Heusler GdPd2In by r2SCAN -> Fermi-level DOS projected onto Gd 5d orbitals (per eV per Gd atom) 0.64, Fermi-level DOS projected onto Gd 4f orbitals (per eV per Gd atom) 0.021, Fermi-level DOS projected onto Pd 4d orbitals (per eV per Pd atom) 0.23, Fermi-level DOS projected onto In 5s orbitals (per eV per In atom) 0.045, Fermi-level DOS projected onto In 5p orbitals (per eV per In atom) 0.68
Bi4Te3Se3 [Cm] by r2SCAN+rVV10 -> in-plane conduction-band effective mass 0.12 mₑ, conduction-band density-of-states effective mass 0.16 mₑ, conduction band effective density of states Nc at 300 K 1.6e+18 cm^-3, energy difference between the first and second conduction bands 0.56 eV, effective hole mass 0.25 mₑ, in-plane hole effective mass 0.23 mₑ